We ran GGA-PBEsol on monoclinic IrNiGeSi (#6) and found that its mean distance from the Ir site to its first shell of neighbours is 2.560 Å.